Calculated properties

formula, symmetry, functional, "energy of mixing ΔE_mix (reference states: GaAlN2 and GaAlAs2, both in space group P3m1) [meV atom⁻¹]"
GaAlAsN, "Cm, No. 8", PBEsol, 158.0